DFT (r2SCAN) run on Ni7Zn (Fm-3m), neutral interstitial O, supercell size: 32 atoms finished: DOS within ~0.4 eV of EF = 0.989 states/eV per atom, spin polarization P close to the Fermi level = -60.21 %, largest single-site spin moment (m_max) = 0.771 Bohr magnetons
DFT (r2SCAN) run on Ir3PtGe4 (Pm), substitutional As on the Ge site (next to 4 Ir and 2 Pt), 1 in every 16 substituted finished: DOS within ~0.4 eV of EF = 0.299 states/eV per atom
rev-vdW-DF2 run on SnZrNb2S8 (P3m1), Al substituting for Sn, 1 in 4 finished: DOS within ~0.4 eV of EF = 0.435 states/eV per atom
HISS run on D019 Fe3Ga, substitutional Pd on the Fe site, 1 in every 18 substituted finished: DOS within ~0.4 eV of EF = 0.274 states/eV per atom, spin polarization P close to the Fermi level = -21.09 %, M_tot per cell = 48.39 Bohr magnetons, largest single-site spin moment (m_max) = 3.135 Bohr magnetons
AM05 run on PtCu3 (Pm-3m), Fe substituting for Pt, 11.1% Fe finished: DOS within ~0.4 eV of EF = 0.507 states/eV per atom, spin polarization P close to the Fermi level = -24.00 %, M_tot per cell = 3.735 Bohr magnetons, largest single-site spin moment (m_max) = 2.900 Bohr magnetons
optPBE-vdW run on CaLaBi6 (P4/mmm), neutral Bi monovacancy (next to 8 Bi and 4 La), supercell size: 32 atoms finished: DOS within ~0.4 eV of EF = 0.603 states/eV per atom
vdW-DF-C09 run on Ti2CrIr2CoGa2 (P-4m2), substitutional Cu on the Cr site, 1 in every 4 substituted finished: DOS within ~0.4 eV of EF = 0.618 states/eV per atom, spin polarization P close to the Fermi level = -23.98 %, M_tot per cell = 8.877 Bohr magnetons, largest single-site spin moment (m_max) = 2.859 Bohr magnetons
hybrid DFT (HSE06) run on gamma2-Mn5Al8 (R3m), Ir substituting for Mn (next to 3 Al and 9 Mn), 1 in 10 finished: DOS within ~0.4 eV of EF = 0.341 states/eV per atom, spin polarization P close to the Fermi level = -10.99 %, M_tot per cell = 35.04 Bohr magnetons, largest single-site spin moment (m_max) = 4.107 Bohr magnetons
r2SCAN+SOC run on Ge5Si5C2 (P1), neutral Ge monovacancy (site 2 of 5), supercell size: 48 atoms finished: DOS within ~0.4 eV of EF = 0.147 states/eV per atom
DFT-PBEsol run on FePd8CuNi (Cm) finished: DOS within ~0.4 eV of EF = 1.141 states/eV per atom, spin polarization P close to the Fermi level = -30.94 %, largest single-site spin moment (m_max) = 3.321 Bohr magnetons, energy of mixing ΔE_mix (reference states: FePd8Cu2 and FePd8Ni2, both in space group C2/m) = 4.124 meV per atom
hybrid DFT (HSE06) run on Hf2Si (I4/mcm), Al substituting for Si, 1 in 8 finished: DOS within ~0.4 eV of EF = 0.349 states/eV per atom
DFT (r2SCAN) run on La6As2SbBi3 (P-1), substitutional P on the Bi site (site 2 of 2), 1 in every 9 substituted finished: DOS within ~0.4 eV of EF = 0.135 states/eV per atom
rMS-RPBEl run on D022 TiAl3 (I4/mmm), substitutional Sb on the Ti site, 20% Sb substitution finished: DOS within ~0.4 eV of EF = 0.409 states/eV per atom
DFT-PBEsol run on BaMgZn2Ga2 (P-3m1) finished: DOS within ~0.4 eV of EF = 0.451 states/eV per atom
BEEF-vdW run on Co2Ni4Al9 (R3) finished: DOS within ~0.4 eV of EF = 0.459 states/eV per atom, energy of mixing ΔE_mix (reference states: Co2Al3 and Ni2Al3, both in space group P-3m1) = -6.874 meV per atom
AM05 run on Hf3AlN (Cmcm) finished: DOS within ~0.4 eV of EF = 0.510 states/eV per atom
hybrid DFT (HSE06) run on SrMg5 (P6/mmm) finished: DOS within ~0.4 eV of EF = 0.469 states/eV per atom
DFT (r2SCAN) run on Co4PdSe8 (I-4m2), neutral Se monovacancy (4-fold site), supercell size: 26 atoms finished: DOS within ~0.4 eV of EF = 0.553 states/eV per atom
optPBE-vdW run on Ta3Sn (Pm-3n) finished: DOS within ~0.4 eV of EF = 1.003 states/eV per atom
DFT-PBEsol run on Zr3NbO (Pm-3m) finished: DOS within ~0.4 eV of EF = 0.905 states/eV per atom
SG4 run on La6IrCoPt2 (R3) finished: DOS within ~0.4 eV of EF = 0.772 states/eV per atom
r2SCAN+SOC run on BaIr4Ge6 (I-42m), neutral Ge vacancy (site 2 of 2), 33-atom cell finished: DOS within ~0.4 eV of EF = 0.264 states/eV per atom
DFT-PBEsol run on MgIrGe (P-62m), Ga substituting for Ge (next to 3 Ir and 6 Mg), 1 in 9 finished: DOS within ~0.4 eV of EF = 0.332 states/eV per atom
DFT-PBEsol run on Pt2CuAl (P4/mmm), substitutional Sc on the Pt site, 1 in every 16 substituted finished: DOS within ~0.4 eV of EF = 0.291 states/eV per atom
DFT (r2SCAN) run on Zr4IrGa (I422), neutral Ir monovacancy, supercell size: 24 atoms finished: DOS within ~0.4 eV of EF = 0.995 states/eV per atom
DFT (LDA) run on Pt2Bi3Te (P-3), substitutional Mo on the Bi site, 1 in every 18 substituted finished: DOS within ~0.4 eV of EF = 0.502 states/eV per atom
r2SCAN+SOC run on Ba3AuGa (Fmmm), neutral Ga vacancy, 30-atom cell finished: DOS within ~0.4 eV of EF = 0.822 states/eV per atom
DFT-PBEsol run on Zr2Ti2CuAg (Pm) finished: DOS within ~0.4 eV of EF = 0.842 states/eV per atom, energy of mixing ΔE_mix (reference states: ZrTiAg and ZrTiCu, both in space group I4mm) = 22.25 meV per atom
DFT-PBEsol run on TaNbW6 (P4/mmm), neutral Nb monovacancy, supercell size: 32 atoms finished: DOS within ~0.4 eV of EF = 0.549 states/eV per atom
r2SCAN-L run on Li3SrNb4O12 (Im-3), S substituting for O, 1 in 24 finished: DOS within ~0.4 eV of EF = 0.172 states/eV per atom
HSE06+D3(BJ) run on TaMoSSe3 (P3m1) finished: DOS within ~0.4 eV of EF = 0.286 states/eV per atom
vdW-DF run on YCr2O6 (P-31m) finished: DOS within ~0.4 eV of EF = 0.442 states/eV per atom, spin polarization P close to the Fermi level = 99.98 %, largest single-site spin moment (m_max) = 1.545 Bohr magnetons